Calculated properties

trigonal copper gallium scandium oxide (Cu₂GaScO₄) in P3̄m1 (lattice parameters set to Cu₂GaAlO₄ values) was studied in DFT-PBEsol, where its ⟨dNN⟩ equals 1.836 Å and its average distance from the Sc site to its 6 nearest neighbors equals 2.013 Å.
Within DFT-PBEsol, NbHg6 in Fm-3m (on the lattice of CrHg6) is found to have a ⟨dNN⟩ of 3.036 Å and an average distance from the Nb site to its 12 nearest neighbors of 3.036 Å.
cubic trinickel silicide in Pm3̄m (lattice parameters set to Ni₃Ge values) was studied in DFT-PBEsol, where its ⟨dNN⟩ equals 2.495 Å and its average distance from the Si site to its 12 nearest neighbors equals 2.495 Å.
Within DFT (LDA), LiMgPdSn-type CoFeMnSi (lattice parameters set to RuFeCoSi values) is found to have a ⟨dNN⟩ of 2.453 Å and an average distance from the Mn site to its 8 nearest neighbors of 2.453 Å.
wurtzite cadmium sulphide in P6₃mc (+3% strain along [112̄0], no Poisson relaxation) was studied in DFT-PBEsol, where its ⟨dNN⟩ equals 2.540 Å, its distance from cadmium to the closest atom in its first coordination shell equals 2.540 Å and its longest center-to-vertex distance in the Cd coordination polyhedron equals 2.547 Å.
tetragonal intermetallic Ni₉GaAl₂ in P4/mmm (+3% strain along [100], no Poisson relaxation) was studied in DFT (LDA), where its ⟨dNN⟩ equals 2.465 Å, its distance from gallium to the closest atom in its first coordination shell equals 2.466 Å and its longest center-to-vertex distance in the Ga coordination polyhedron equals 2.505 Å.
An ultrathin sheet of copper manganese bromide (Cu₂MnBr₆) (both in-plane lattice constants changed by +1.5%) was studied in DFT-PBE, where its ⟨dNN⟩ equals 2.377 Å, its thickness between the outermost atoms equals 2.970 Å, its distance from bromine to the closest atom in its first coordination shell equals 2.359 Å and its longest center-to-vertex distance in the Br coordination polyhedron equals 2.520 Å.
fluorite-type CoSi2 in Fm-3m (+2% biaxial strain in the (001) plane, other dimensions held) was studied in DFT-PBEsol, where its ⟨dNN⟩ equals 2.331 Å, its distance from silicon to the closest atom in its first coordination shell equals 2.331 Å and its longest center-to-vertex distance in the Si coordination polyhedron equals 2.331 Å.
Sr3Zr2TiO9 in Cmmm (+2.25% shear strain between [010] and [100]) was studied in DFT-PBEsol, where its ⟨dNN⟩ equals 2.119 Å, its distance from titanium to the closest atom in its first coordination shell equals 1.913 Å and its longest center-to-vertex distance in the Ti coordination polyhedron equals 2.023 Å.
ScBO3 in R-3c (on the lattice of GaBO3) was studied in DFT-PBE, where its ⟨dNN⟩ equals 1.495 Å and its average distance from the Sc site to its 6 nearest neighbors equals 2.037 Å.
Within DFT-PBEsol, orthorhombic tin lead germanide (SnPbGe₂) in Pmm2 (-2.4% (100) biaxial strain, out-of-plane dimension fixed) is found to have a ⟨dNN⟩ of 2.577 Å, a distance from lead to the closest atom in its first coordination shell of 2.673 Å and a longest center-to-vertex distance in the Pb coordination polyhedron of 2.816 Å.
cubic sodium potassium iridium fluoride (Na₂KIrF₆) in Fm3̄m (lattice parameters set to Na₂KAlF₆ values) was studied in DFT-PBEsol, where its ⟨dNN⟩ equals 2.198 Å and its average distance from the Ir site to its 6 nearest neighbors equals 1.963 Å.
KNbO3 in P4mm (-2.25% uniaxial strain along [110], other dimensions held) was studied in DFT-r2SCAN, where its ⟨dNN⟩ equals 2.078 Å, its distance from potassium to the closest atom in its first coordination shell equals 2.751 Å and its longest center-to-vertex distance in the K coordination polyhedron equals 2.932 Å.
Within DFT-PBE, cubic FeO₆SrTiZr in F4̄3m (lattice parameters set to SrCaZrTiO₆ values) is found to have a ⟨dNN⟩ of 2.148 Å and an average distance from the Fe site to its 12 nearest neighbors of 2.853 Å.
Within DFT-PBE, Sr3Hf2SnO9 in P4/mmm (+3.6% shear strain between [110] and [001]) is found to have a ⟨dNN⟩ of 2.222 Å, a distance from oxygen to the closest atom in its first coordination shell of 2.046 Å and a longest center-to-vertex distance in the O coordination polyhedron of 2.069 Å.
Within PBE+D3(BJ), trigonal SSeW in P3̄m1 (+2.4% strain along [11̄00], no Poisson relaxation) is found to have a ⟨dNN⟩ of 2.455 Å, a distance from sulfur to the closest atom in its first coordination shell of 2.416 Å and a longest center-to-vertex distance in the S coordination polyhedron of 2.432 Å.
tetragonal strontium tin titanium oxide (Sr₂SnTiO₆) in P4/mmm (lattice parameters set to Ba₂SnTiO₆ values) was studied in DFT-PBEsol, where its ⟨dNN⟩ equals 2.156 Å and its average distance from the Sr site to its 12 nearest neighbors equals 2.867 Å.
Within DFT-r2SCAN, CdSb-type zinc monoantimonide (+2% strain along [100], no Poisson relaxation) is found to have a ⟨dNN⟩ of 2.668 Å, a distance from zinc to the closest atom in its first coordination shell of 2.664 Å and a longest center-to-vertex distance in the Zn coordination polyhedron of 2.908 Å.
Within DFT-PBEsol, an ultrathin sheet of hafnium zirconium tin selenide (Hf₂ZrSnSe₈) (both in-plane lattice constants changed by +1%) is found to have a ⟨dNN⟩ of 2.674 Å, a thickness between the outermost atoms of 3.142 Å, a distance from zirconium to the closest atom in its first coordination shell of 2.689 Å and a longest center-to-vertex distance in the Zr coordination polyhedron of 2.694 Å.
monoclinic tungsten molybdenum oxide (WMoO₆) in Pc (+2.4% [001]/[010] shear strain) was studied in DFT-r2SCAN, where its ⟨dNN⟩ equals 1.787 Å, its distance from oxygen to the closest atom in its first coordination shell equals 1.725 Å and its longest center-to-vertex distance in the O coordination polyhedron equals 1.917 Å.
Within DFT-PBE, orthorhombic niobium tungsten iridium oxide (NbW₂IrO₈) in Cmmm (+2.25% [100]/[010] shear strain) is found to have a ⟨dNN⟩ of 1.990 Å, a distance from niobium to the closest atom in its first coordination shell of 2.044 Å and a longest center-to-vertex distance in the Nb coordination polyhedron of 2.053 Å.
An ultrathin sheet of molybdenum diselenide (lattice parameters set to MoS₂ values) was studied in DFT-PBE, where its ⟨dNN⟩ equals 2.517 Å, its thickness between the outermost atoms equals 3.438 Å and its average distance from the Se site to its 3 nearest neighbors equals 2.517 Å.
Within rev-vdW-DF2, trigonal S₇SeSn₃V in P3m1 (+2% (0001) biaxial strain, out-of-plane dimension fixed) is found to have a ⟨dNN⟩ of 2.572 Å, a distance from tin to the closest atom in its first coordination shell of 2.597 Å and a longest center-to-vertex distance in the Sn coordination polyhedron of 2.697 Å.
Within DFT-PBEsol, orthorhombic CdS₃TeZn₃ in Pmm2 (lattice parameters set to CdSn₃S₃Te values) is found to have a ⟨dNN⟩ of 2.479 Å and an average distance from the Zn site to its 6 nearest neighbors of 2.949 Å.
Within rev-vdW-DF2, orthorhombic stannous bromide in Pnma (lattice parameters set to SnCl₂ values) is found to have a ⟨dNN⟩ of 2.914 Å and an average distance from the Br site to its first coordination shell of 2.966 Å.
Within DFT (LDA), Fe3NiB2 in Fmm2 (+2% biaxial strain in the (001) plane, other dimensions held) is found to have a ⟨dNN⟩ of 2.118 Å, a distance from iron to the closest atom in its first coordination shell of 2.131 Å and a longest center-to-vertex distance in the Fe coordination polyhedron of 2.666 Å.
GaP in F-43m (on the lattice of GaAs) was studied in DFT-PBE, where its ⟨dNN⟩ equals 2.490 Å and its average distance from the P site to its 4 nearest neighbors equals 2.490 Å.
orthorhombic calcium zirconium silicide (CaZrSi₂) in Amm2 (lattice parameters set to SrZrSi₂ values) was studied in DFT-PBEsol, where its ⟨dNN⟩ equals 2.688 Å and its average distance from the Ca site to its 5 nearest neighbors equals 2.991 Å.
Within DFT-PBEsol, hexagonal intermetallic LiPd in P6̄m2 (+3% (101̄0) biaxial strain, out-of-plane dimension fixed) is found to have a ⟨dNN⟩ of 2.662 Å, a distance from palladium to the closest atom in its first coordination shell of 2.662 Å and a longest center-to-vertex distance in the Pd coordination polyhedron of 2.824 Å.
tetragonal gallium aluminum antimonide (GaAlSb₂) in P4̄m2 (lattice parameters set to GaAlBi₂ values) was studied in DFT-PBE, where its ⟨dNN⟩ equals 2.790 Å and its average distance from the Sb site to its 4 nearest neighbors equals 2.791 Å.
Within DFT-PBEsol, HfRuSi in F-43m (on the lattice of VRuSi) is found to have a ⟨dNN⟩ of 2.450 Å and an average distance from the Hf site to its 4 nearest neighbors of 2.450 Å.
An ultrathin sheet of lithium tetraiodogallate was studied in DFT (LDA) (remark: doubtful), where its ⟨dNN⟩ equals 2.744 Å.